DFT results

Crystal & Symmetry & System & Method & Remark & Result \\
\hline
Cl-terminated m-HfO$_2$(-111) (9.2 Cl nm⁻²) & - & ligand transfer Cl* + HCOOH → HCOO* + HCl, which hands HCOO to a top Hf atom (originally bonded to 4 O and 3 Cl), 1.31 nm² cell & ωB97M-V//r²SCAN+rVV10 & r2SCAN+rVV10 missed its lab check on barriers; a far lower form of the product probably exists; a lower path may exist; includes the strain of a crowded layer & reverse barrier (from the adsorbed products) 0.28 eV \\
nitrogen substituting for oxygen together with added hydrogen near the amorphous HfO$_2$/amorphous In$_3$GaZn$_2$O$_8$ interface & - & 2.6 Å into the amorphous In3GaZn2O8 from interface 1 & HSE06 & one site in one model; a metastable level; the glass itself may hold the carrier; the passivant doesn't stay bonded at the defect; this method missed its lab check & transition level above valence band of amorphous In3GaZn2O8 (+1/0) 0.73 eV \\
amorphous InGaZnO$_4$ with a low mass density of 5.53 g cm⁻³ & - & In atom (bonded to 5 O; 2.97 Å from the defect) at an O vacancy with one H 2.5 Å away (charge -1; as H on metal; the missing O was bonded to 4 In; the metals nearest to the vacant site are In at 1.9 Å, In at 2.0 Å, In at 2.5 Å, In at 2.7 Å and Ga at 3.6 Å) & r²SCAN & not checked against measurements; a learned potential made the glass; metals trap two of the electrons, and in HSE06 such forms are almost never as stable as charge +1; includes a lasting rearrangement of the glass; without the cell's charged background, about 0.2 eV higher per unit of positive charge; with the core hole its sign may differ & initial-state In 1s binding-energy shift (relative to its element's mean in the defect-free film) -0.40 eV; initial-state In 1s binding-energy shift (relative to the same atom without the defect) -0.32 eV \\
I/Rh(100) with 7.0 I atoms nm⁻² adsorbed on the originally clean surface & - & 1.15 nm² cell & rev-vdW-DF2//r²SCAN+rVV10 & r2SCAN+rVV10 missed its lab check on level shifts; r2SCAN+rVV10's magnetism here may be an artefact & work function 3.93 eV; change in work function from the unmodified surface -1.45 eV \\
β-Si3N4 & P63/m & Os on Si's site, charge -1, spin 1/2, about Cs symmetry, nucleus: Si with 4 N at 1.66 to 1.75 Å, 3.09 Å from the atom with the most spin, mean of 2 alike & PBEsol on HSE06 geometries & - & net spin on the atom (in its Voronoi cell) 0.018 electrons \\
In-Ga-Zn oxide (amorphous, 5:1:6 metal atomic ratio) & - & Zn atom (neighbours O at 1.84, 1.87 and 1.93 Å; nearest metal Zn at 3.01 Å; 2.29 Å from the defect) at an O vacancy (charge +2; the missing O was bonded to 4 Zn; nearest metals Zn at 2.0 Å, Zn at 2.1 Å, Zn at 2.1 Å, Zn at 2.3 Å and Ga at 3.3 Å) & r²SCAN ΔSCF & not checked against measurements; a learned potential made the glass; without the cell's charged background, about 0.2 eV higher per unit of positive charge & core-level Zn 2p binding-energy shift (relative to its element's mean in the defect-free film) 0.96 eV \\
organosilicate glass (SiCOH) with CH3/Si = 1 (Si$_{22}$C$_{22}$O$_{33}$H$_{66}$ model) & - & reaction Si-O + CH3OH → Si-OCH3 + H-O of one molecule with one Si-O bond, lowest found in a search over such bonds & r²SCAN+rVV10 & barely checked against measurements; the glass is a bond-switching model; probably about 0.2 eV too low, to judge by coupled cluster on molecules & transition-state energy (relative to the free gas and the empty glass) 0.95 eV \\
BN (boron nitride) & F-43m & C$_{\mathrm{B}}$-Si$_{\mathrm{B}}$ complex, in its lowest form at each charge & DD-r²SCAN & not checked against measurements & relaxation volume (charge 0) 8.1 Å³; slope of the formation energy with tensile biaxial strain in the (001) plane (charge 0, minimum over orientations) -354 meV/%; slope of the formation energy with tensile biaxial strain in the (001) plane (charge 0, maximum over orientations) -263 meV/%; slope of the formation energy with tensile strain under uniaxial stress along [110] (charge 0, minimum over orientations) -286 meV/%; slope of the formation energy with tensile strain under uniaxial stress along [110] (charge 0, maximum over orientations) -72 meV/% \\
uncharged 180° DW in SnS-type PbSnSe$_2$ monolayer (top sublayer Sn/Se, bottom sublayer Pb/Se) & - & started on a row with an upper metal, two walls per 6 cells & r²SCAN+rVV10 & not checked against measurements; the wall may be at a saddle, and functionals differ widely & wall energy (negative if stripes are preferred) 13.81 meV/Å; peak polar displacement between the walls as a share of the uniform layer's 0.64 \\
reaction HI* → H* + I* on Si-terminated PtSi(011) (axes b < a < c) precovered with 6.3 I per nm² & - & 1.58 nm² cell & r²SCAN+rVV10//rev-vdW-DF2 & the same calculation in rev-vdW-DF2 missed its lab check on clean surfaces' barriers; the surface itself rearranges; the clean surface's value is doubtful & energy of the transition state less that on the clean surface, both relative to the gas 0.88 eV \\
bare wurtzite ZnO(10-10) & - & ordered monolayer of the phosphonic acid C2H7O3P (R-PO(OH)2 → RPO3H* + H*, R = ethyl, H* on a surface anion), 2.39 molecules per nm², 2 per cell & rev-vdW-DF2 & not checked against measurements; protons moved, so the layer isn't quite the equation's product & reaction energy per molecule (from the uncoated surface and the gas, negative if favourable) -3.45 eV; reaction energy per area (from the uncoated surface and the gas, negative if favourable) -8.2 eV/nm² \\
SnO$_2$:I (P42/mnm, 3.12% of the O sublattice, [I] = 1.7×10²¹ cm⁻³) & - & periodic array of neutral dopants, at the undoped r2SCAN lattice, site symmetry m, no spin-orbit coupling & TASK on r²SCAN geometries & not checked against measurements; the host is distorted throughout the cell; another form is close in energy, and other methods may prefer it & calculated mean energy of the impurity band in the gap (above the valence band edge) 0.47 eV; calculated bottom of the impurity band in the gap (above the valence band edge) 0.34 eV; calculated top of the impurity band in the gap (above the valence band edge) 0.60 eV; filling of the impurity band in the gap 100 %; share on I of the impurity band in the gap 28 %; share on I's neighbors of the impurity band in the gap 5 % \\
decomposition of surface-bound HCOOH to surface-bound COOH and H on Mo(321) with 6.3 coadsorbed Br atoms per nm² & - & 1.11 nm² cell & harmonic transition-state theory on rev-vdW-DF2 & this method missed its lab check on clean surfaces' barriers & log10 of the forward rate constant in s⁻¹ (200 °C) 9.2; log10 of the forward rate constant in s⁻¹ (300 °C) 9.8; log10 of the forward rate constant in s⁻¹ (400 °C) 10.2; log10 of the backward rate constant in s⁻¹ (300 °C, per site at unit coverages) 3.9 \\
amorphous Ga-Zn oxide (Ga:Zn = 1:1) & - & Ga atom (bonded to 5 O; 3.65 Å from the defect) at an O vacancy with one H 2.2 Å away (charge -1; as H on metal; the missing O was bonded to 1 Ga and 3 Zn; the metals nearest to the vacant site are Ga at 1.5 Å, Zn at 1.7 Å, Zn at 1.8 Å, Zn at 2.0 Å and Ga at 3.3 Å) & HSE06 on r²SCAN geometries & such values missed their lab check; a learned potential made the glass; metals trap two of the electrons & quadrupole coupling C_Q of ⁷¹Ga -26.6 MHz \\
C (carbon) & Fd-3m & Mg$_{\mathrm{C}}$-O$_{\mathrm{C}}$ complex, charge +2, spin 1, about C3v symmetry & DD-PBE0 on HSE06 geometries & - & net spin on all the C atoms 1.87 electrons; net spin on all the Mg atoms 0.13 electrons; net spin on all the O atoms 0.00 electrons \\
fluorinated α-Al$_2$O$_3$(0001) with 10.2 F/nm² & - & ligand transfer F* + SiHCl(CH3)2 → Cl* + SiHF(CH3)2, which hands Cl to a top Al atom (originally bonded to 2 O and 2 F), 1.37 nm² cell & HSE06-D3(BJ)//r²SCAN+rVV10 & not checked against measurements; the starting site has a lower form & energy of the most strongly bound state found (relative to the separated reactants) -1.29 eV; reaction energy (from the most strongly bound state found to the separated products) 1.07 eV \\
Ge-H oxidation of the Ge model cluster GeH$_2$(GeH$_3$)-H by ClO⁻(aq) & - & 3 further explicit waters, etchant at 1 mol/L, one-step oxidation & B3LYP-D4/C-PCM & this method missed its lab check; B3LYP-D4 and ωB97M-V disagree, so the saddle may be misplaced; only the oxidant's O transfer was searched, and its Cl transfer may be much faster; ωB97M-V's barriers for Ge and SiGe are far above those from measured etch rates & Gibbs energy rise at 25 °C (between the two points that set ωB97M-V's barrier) 96.2 kJ/mol \\
beta-gallium oxide & C2/m & C$_{\mathrm{O}}$-Mg$_{\mathrm{Ga}}$ complex, charge 0, spin 1/2, on the O site with 3 Ga at a mean 1.91 Å and the Ga site with 6 O at a mean 2.00 Å, about C1 symmetry, nucleus: Mg with 5 O at 1.98 to 2.10 Å, part of the defect, 2.74 Å from the atom with the most spin & HSE06 & the isotropic part lacks core polarization & principal ²⁵Mg hyperfine value (smallest in size) -2.81 MHz; principal ²⁵Mg hyperfine value (middle in size) -2.82 MHz; principal ²⁵Mg hyperfine value (largest in size) -4.89 MHz \\
TiBr$_4$* → TiBr$_3$* + Br* over Al-terminated Al$_3$Ti(110) in the presence of 3.6 CH$_3$CH(CH$_2$)CH$_3$ per nm² & - & 1.4 nm² cell & optB88-vdW//rev-vdW-DF2 & the same calculation in rev-vdW-DF2 missed its lab check on clean surfaces' barriers; the program warned about an electronic state; an adsorbed state may be short-lived; the layer rearranges into a higher form than its reference, and a lower one may exist & activation barrier from the adsorbed reactant 1.28 eV \\
near-interface N vacancy in Al$_2$SiO$_5$/GaN(0001) & - & 0.8 Å into the GaN from interface 2, the N face, (000-1), of GaN against Al2SiO5, at a site bonded to 3 Ga + 1 Si & HSE06 & one site in one model & net spin moment (charge state +3) 0.00 μB; shortest distance across the vacancy, Ga-Ga (charge state +3) 3.77 Å \\
polar o-ZrO$_2$ co-doped on the cation sublattice with Sc (6.25%) and W (3.12%) & - & stress-free, one quasi-random Zr29Sc2WO64 cell, uniform polarization reversal through the tetragonal structure & r²SCAN & the same calculation in r2SCAN+rVV10 missed its lab check; real films switch at far lower fields & intrinsic coercive field from the path's steepest slope (forward) 9.8 MV/cm; intrinsic coercive field from the path's steepest slope (backward) 7.3 MV/cm \\
amorphous Ga-Zn-O with Ga:Zn = 2:1 & - & O atom (bonded to 2 Ga and 1 Zn; 2.82 Å from the defect) at interstitial H (charge -1; as a hydroxyl; nearest metals Ga at 2.5 Å, Ga at 2.5 Å, Ga at 2.6 Å, Ga at 3.0 Å and Ga at 3.1 Å) & HSE06 on r²SCAN geometries & such values missed their lab check; a learned potential made the glass; metals trap two of the electrons; includes a lasting rearrangement of the glass; the sign means little, as η is near 1 & quadrupole coupling C_Q of ¹⁷O -5.50 MHz \\
aqueous-phase H$_2$PO$_4$⁻ attack cleaving the Si–O linkage of a Si(OH)$_3$-OAs(OH)$_2$ cluster representing arsenic-doped oxide & - & 3 further explicit waters, etchant at 1 mol/L, associative path & ωB97M-V/C-PCM//B3LYP-D4 & this method missed its lab check & Gibbs energy of the reactant complex relative to the separated reactants (25 °C) -6.7 kJ/mol; Gibbs energy of the first transition state relative to the separated reactants (Si-O forms, 25 °C) 30.3 kJ/mol; Gibbs energy of the intermediate relative to the separated reactants (adduct, 25 °C) 11.1 kJ/mol; Gibbs energy of the second transition state relative to the separated reactants (Si-O breaks and H transfer, 25 °C) 48.5 kJ/mol; Gibbs energy of the product complex relative to the separated reactants (25 °C) -4.7 kJ/mol \\
Al-Ti compound Al$_2$Ti & Cmmm & anti-site disordering, long-range order parameter 0.74, where 1 is ordered and 0 random, begun with parallel moments, atoms at rest, averaged over directions, two spin channels in parallel & r²SCAN + Kubo-Greenwood on PBEsol geometries & not checked against measurements; spin mixing could raise it; this functional tends to overestimate metals' moments; relaxed without spin & residual resistivity 147 μΩ cm \\
clean (100) surface of TiN & - & Cl atom (in CH3AlCl; bonded to Al, and to Ti of the surface) of the adsorbed product of the step AlMe2Cl → AlMeCl* + Me*, coverage 0.86 per nm² & r²SCAN on r²SCAN+rVV10 geometries & the program warned about the relaxation's electronic state; the product may have lower forms & Bader charge of Cl (ground state) -0.83 e; Bader charge of Cl (with the core hole, counting its charge) -0.11 e; adsorbate's gain of Bader electrons with the core hole (which overstates the charge transfer) 0.62 \\
ordered Hf$_{0.5}$Zr$_{0.5}$O$_2$ & Pc & Si$_{\mathrm{Hf}}$-O$_{\mathrm{i}}$ complex, polar orthorhombic phase, Hf and Zr in alternate (001) planes, charge -1, spin 1/2, about C1 symmetry, nucleus: O with 1 Si at 1.76 Å, 1 Hf at 2.18 Å and 1 Zr at 2.37 Å, 2.49 Å from the atom with the most spin & HSE06 & this charge is never the stable one & net p spin on the atom (in its PAW sphere) 0.031 electrons \\
single Ge adatom, θ-TaN(0001) with full NH coverage in place of the next N & - & - & rev-vdW-DF2 & not checked against measurements; an idealized termination & adsorption energy from the free atom (negative if bound) -3.256 eV \\
bare Ru(0001) & - & band of the symmetric N-C stretch of CH3 bonded to N (one mode per cell) at the reacting site before the step NMe2* → MeN=CH2* + H* (earlier: NMe2 is adsorbed alone), 1.0 nm² cell & rev-vdW-DF2 & such values missed their lab check in r2SCAN+rVV10 & harmonic wavenumber 900 cm-1 \\
F dopant at the O site of amorphous Ga-Zn-O with cation ratio Ga:Zn = 1:2 & - & at an O site originally bonded to Ga at 1.77 Å, Zn at 1.90 Å, Zn at 1.96 Å & r²SCAN & a learned potential made the glass; not checked against measurements; one site in one model & Fermi level, counted upwards from the conduction band minimum, at which the ion takes two electrons and parts into a neutral O vacancy and a distant ion (charge +1) 0.20 eV \\
amorphous In-Zn-O with In:Zn = 2:1 & - & O atom (neighbours Zn at 1.99 Å (which has 4 O), In at 2.09 Å (5 O), In at 2.14 Å (5 O), In at 2.21 Å (6 O)), defect-free, quenched sample 6, 1 eV broadening, energy scale calibrated to ZnO's measured peak & LAK with a full core hole on r²SCAN geometries & not checked against measurements; a learned potential made the glass & peak cross-section of the O K-edge absorption (1st of 3 peaks) 0.78 Mb; peak cross-section of the O K-edge absorption (2nd of 3 peaks) 0.89 Mb; peak cross-section of the O K-edge absorption (3rd of 3 peaks) 0.86 Mb \\
GaN (gallium nitride) & - & B$_{\mathrm{Ga}}$-Zn$_{\mathrm{Ga}}$ complex, charge 0, spin 1/2, about C1 symmetry, nucleus: Ga with 4 N at 1.89 to 1.95 Å, 1.94 Å from the atom with the most spin & PBEsol on HSE06 geometries & the isotropic part lacks core polarization & isotropic ⁶⁹Ga hyperfine coupling a -78.7 MHz; axial ⁶⁹Ga hyperfine coupling b (A∥ = a + 2b) 2.80 MHz \\
WF$_6$ on cubic (zinc-blende) ZnS(110) precovered with one H$_2$S per top Zn site, of which one third is dissociated as SH + H & - & coverage 0.82 per nm², intact & r²SCAN+rVV10 & not checked against measurements & adsorption energy (negative if bound) -0.37 eV \\